formula, functional, remark, sheet density [10¹²/cm²], mean barrier height [eV], least buckling of a nitride plane [Å], depth of the electron gas [Å], subband splitting [eV]
NbN on nitride planes Al·Al·Al·Al·Al·Al·Al on GaN at +0% strain, GGA-PBEsol, planes in order from the GaN, 14.9, 1.47, 0.57, 12.7, 0.321